DFT results

When wolframite-type ScTaO4 in P2/c is calculated with PBE, the mean distance from the Sc site to its 8 nearest neighbours is 2.410 Å.
When Y5ScTa2O14 in C2/m is calculated with PBEsol, the mean distance from the Sc site to its 8 nearest neighbours is 2.420 Å.
We ran r2SCAN on Sc2TaNbO8 in #5 and found that its mean distance from the Sc site to its 8 nearest neighbours is 2.242 Å.